DFT results

When the (130) surface of Bi3AlO6 (Cmc21) (ending in O over Bi, from the bulk band edges) is calculated with HSE06, the electron affinity is 2.28 eV.